First-principles data

Within r2SCAN with HSE06 band edges, a vanadium substitutional on Mg in magnesium aluminate spinel (space group Fd$\bar{3}$m) (remark: a further charge may be stable; a charge may not be stable; this method missed its lab check) is found to have a lowest stable charge state q of -1 e. Within r2SCAN with HSE06 band edges, Re$_{\mathrm{Be}}$ in wurtzite beryllium oxide (space group P6$_3$mc) (remark: a further charge may be stable) is found to have a lowest stable charge state q of -5 e. Ti$_{\mathrm{Zn}}$ in Zn$_2$SnO$_4$ (zinc orthostannate) (space group P4$_1$22) (lattice site of multiplicity 4 and Wyckoff letter a, bonded to 6 O, bond lengths averaging 2.13 Å) was studied in DD-RSH-CAM (remark: a lower state may be missing; a further charge may be stable; this method missed its lab check), where its lowest stable charge state q equals 0.00 e. Within HSE06, Rh$_{\mathrm{Ge}}$ in α-quartz germanium dioxide is found to have a lowest stable charge state q of -1 e. Interstitial Ta in Bi3SbTe6 (space group R-3m) (an ordered alloy) was studied in r2SCAN+rVV10 with HSE06 band edges (remark: a lower state may be missing; a further charge may be stable; this method missed its lab check), where its lowest stable charge state q equals 0.00 e. K$_{\mathrm{i}}$ in Al7 B1 N8 (space group Cm) (ordered phase of the alloy) was studied in r2SCAN with HSE06 band edges (remark: a lower state may be missing; the guest may have taken a host atom's site; the carriers may be the host's own; a further charge may be stable), where its lowest stable charge state q equals 0.00 e. Within DD-RSH-CAM, Er$_{\mathrm{Zn}}$ in ordered Mg$_{0.5}$Zn$_{0.5}$Se (space group P$\bar{4}$m2) (ordered phase of the alloy) (remark: a further charge may be stable; this method missed its lab check) is found to have a lowest stable charge state q of -1 e. Pt$_{\mathrm{i}}$ in cubic dysprosium oxide was studied in DD-RSH-CAM (remark: a further charge may be stable; a lower state may be missing; a charge may not be stable; this method missed its lab check), where its lowest stable charge state q equals -3 e.